First-principles data

crystal, symmetry, case, method, remark, result
InGaZnO4, #10, "fluorine-magnesium pair (F_i–Mg_Zn), Ga and Zn ordered in rows, charge 0, spin 1/2, about C1 symmetry", r²SCAN on HSE06 geometries, "a lower, rearranged state exists", N↑ − N↓ summed over all F atoms 0.04 electrons; N↑ − N↓ summed over all Ga atoms -0.01 electrons; N↑ − N↓ summed over all In atoms 0.00 electrons; N↑ − N↓ summed over all Mg atoms 0.00 electrons; N↑ − N↓ summed over all O atoms 0.96 electrons; N↑ − N↓ summed over all Zn atoms 0.02 electrons
polar o-Hf0.5Zr0.5O2 with 6.25% of the cations replaced by Ca and 3.12% of the O sites left vacant as compensation, -, "(001) film at +2% biaxial strain, one quasi-random Hf15Zr15Ca2O62 cell, single domain, axis 1 the long one and 3 along the polarization as counted from fluorite", DFT (LDA), not checked against measurements, C44 79 GPa; C55 69 GPa; C66 96 GPa
substitutional silicon at the Hf site in the 180° polarization domain wall lying on (110) in Pca2_1 Hf0.5Zr0.5O2, -, "with the tetragonal pattern reversed and the polar layers in register, cations ordered in planes that alternate along c, charge 0, defect at (0, 0, 0) of the non-polar parent's cell, one defect per 74 Å² of wall, wall moving with oxygen crossing the cation plane", r²SCAN on r²SCAN+rVV10 geometries, not checked against measurements; depends on the cell's width, "overall energy barrier for the domain wall to pass the defect, easier direction 0.864 eV; overall migration barrier of the domain wall past the defect in the harder direction 1.092 eV; domain-wall propagation barrier in the absence of the defect, at equal wall area 0.262 eV"
IrTe2, #12, "r2SCAN structure, axes b < c < a", r²SCAN + spin-orbit coupling, -, ratio λ/⟨σ⟩ of mean free path to direction-averaged conductivity (constant λ) 58.5 ×10⁻¹⁶ Ω m²